At the SevenNet-l3i5 (machine-learned potential) level, CdMnSeTe (Cm) (-1.5% strain applied along the [100] axis) shows a mean atomic volume of 30.6 Å3/atom.